First-principles data

| Formula | Symmetry | Functional | Surface energy [J/m²] |
|---|---|---|---|
| (011)-oriented Mg3(BO3)2 surface | Pnnm, #58 | DFT-r2SCAN | 0.92 |
| (013)-oriented MnFeGa2 surface | Pmmm, #47 | DFT-r2SCAN | 1.35 |